First-principles data

- ZrSbAs [Pnnm]: r2SCAN+rVV10 volume per atom 22.0 A^3/atom